Calculated properties

cubic In$_{2}$Pt in Fm$\bar{3}$m by DFT-PBEsol -> formation energy -0.49 eV per atom
hexagonal SeSnTe in P6$_{3}$mc by rev-vdW-DF2 -> formation energy -0.09 eV per atom
PtPdSi2 in Cc by DFT-r2SCAN (remark: doubtful: it includes the strain energy of another functional's geometry) -> formation energy -0.61 eV per atom
orthorhombic ordered HfGe$_{0.5}$Si$_{0.5}$O$_{4}$ in Cmm2 by DFT-r2SCAN (remark: doubtful: it includes the strain energy of another functional's geometry) -> formation energy -3.01 eV per atom
orthorhombic ordered Ge$_{0.5}$Si$_{0.5}$O$_{2}$ in Cmmm by DFT-r2SCAN -> formation energy -2.37 eV per atom
tetragonal GeHgSTe in P4/mmm by r2SCAN+SOC -> formation energy 0.01 eV per atom
hexagonal cesium monoantimonide (CsSb) in P6$_{3}$/mmc by DFT-r2SCAN -> formation energy 0.53 eV per atom
trigonal Pt$_{3}$SSe$_{5}$ in P3m1 by rVV10 (remark: doubtful: it includes the strain energy of another functional's geometry) -> formation energy -0.35 eV per atom
cubic MnO$_{6}$Sr$_{2}$V in Fm$\bar{3}$m by DFT-PBEsol (remark: doubtful) -> formation energy -2.66 eV per atom
monoclinic As$_{2}$MgO$_{7}$Zn in C2/m, ordering with C2 symmetry, 67% of pairs unlike by DFT-PBEsol -> formation energy -1.65 eV per atom
tetragonal Br$_{3}$Li$_{6}$N in I4/m, I4/m starting geometry by SevenNet-l3i5+D3(BJ) (machine-learned potential) -> formation energy -1.22 eV per atom
tetragonal RuSn$_{2}$ in I4/mcm by DFT (LDA) (remark: doubtful: it includes the strain energy of another functional's geometry) -> formation energy -0.18 eV per atom